First-principles data

* polar Pca2_1 Hf₀.₅Zr₀.₅O₂(111) slab between the (0001) faces of two ruthenium electrodes shorted together, 6 cation planes thick, ordered alloy, hcp Ru strained to fit the film, abrupt single-domain model, polarization counted from cubic fluorite, with Y in place of all the outermost cations and 1/2 O removed for each outermost cation at its top interface, polarized toward the top interface, at the interface that the polarization points away from: r²SCAN+rVV10 (remark: not checked against measurements) interfacial Hf–Ru contact density (Hf in the film, Ru in the electrode) 15.5 per nm², shortest contact distance between film Hf and electrode Ru atoms 3.00 Å, average Hf–Ru contact length (Hf in the film, Ru in the electrode) 3.43 Å